Computed values

one H2 molecule on free-standing monolayer 1H-MoS2 with one S vacancy in the upper face (in its physisorption well on the upper side) was studied in r2SCAN+rVV10 (remark: the molecule can also react with the sheet), where its H-H bond length in the molecule equals 0.744 Å, its maximum displacement of the membrane atoms equals 0.00 Å and its net spin magnetic moment μ_s equals 0.00 μ_B.